DFT results

1. monoclinic InVO$_4$ (#12), (110) facet: RPBE E$_{ads}$ of NH$_3$ (RPBE) -0.69 eV
2. PbRh$_3$O$_6$ (#63), (001) facet: RPBE E$_{ads}$ of NH$_3$ (RPBE) -0.48 eV
3. Ni$_3$ZnN (#221), (100) facet: RPBE E$_{ads}$ of NH$_3$ (RPBE) -0.63 eV
4. Ni$_4$Ga$_4$Sn (#129), (001) facet, slab: large: RPBE E$_{ads}$ of NH$_3$ (RPBE) -0.27 eV
5. Th$_2$(CN$_2$)N$_2$ (#164), (10$\bar{1}$1) facet: RPBE E$_{ads}$ of NH$_3$ (RPBE) -0.45 eV
6. Nb$_4$N$_5$ (#87), (001) facet, slab: large: RPBE E$_{ads}$ of NH$_3$ (RPBE) -0.56 eV